Compound	Case	Functional	Remark	Result
amorphous In-Ga-Zn oxide (In:Ga:Zn = 2:1:1)	Ga atom (bonded to 4 O; 3.57 Å from the defect) at an O vacancy (charge +2; the missing O was bonded to 3 In and 1 Zn; nearest metals In at 2.2 Å, In at 2.4 Å, In at 2.4 Å, Zn at 2.9 Å and Ga at 3.5 Å)	LAK on r²SCAN geometries	such values missed their lab check; a learned potential made the glass; includes a lasting rearrangement of the glass	quadrupole coupling C_Q of ⁷¹Ga 19.0 MHz
amorphous Ga-Zn mixed oxide with a molar Ga-to-Zn ratio of 2:1	Ga atom (bonded to 4 O; to 5 O without the defect; 2.37 Å from the defect) at interstitial H (charge +1; as a hydroxyl; nearest metals Ga at 2.3 Å, Ga at 2.4 Å, Ga at 2.6 Å, Zn at 2.6 Å and Zn at 3.0 Å)	HSE06 on r²SCAN geometries	such values missed their lab check; a learned potential made the glass	quadrupole coupling C_Q of ⁷¹Ga 14.2 MHz
amorphous In-Ga-Zn-O (In:Ga:Zn = 1:3:2)	Ga atom (neighbours O at 1.82, 1.82, 1.84 and 1.93 Å; nearest metal Zn at 2.82 Å; 3.68 Å from the defect) at an O vacancy (charge +2; the missing O was bonded to 1 In, 1 Ga and 2 Zn; nearest metals Ga at 2.0 Å, Zn at 2.1 Å, Zn at 2.5 Å, In at 2.7 Å and Ga at 3.5 Å)	HSE06 on r²SCAN geometries	such values missed their lab check; a learned potential made the glass; includes a lasting rearrangement of the glass; the sign means little, as η is near 1	quadrupole coupling C_Q of ⁷¹Ga 13.6 MHz; field-gradient asymmetry η 0.92
Ga2O3 (amorphous)	Ga atom (bonded to 4 O at 1.83 to 1.95 Å), quenched sample no. 5, free of defects	r2SCAN meta-GGA	such values missed their lab check; a learned potential made the glass	quadrupole coupling C_Q of ⁷¹Ga 19.3 MHz; field-gradient asymmetry η 0.33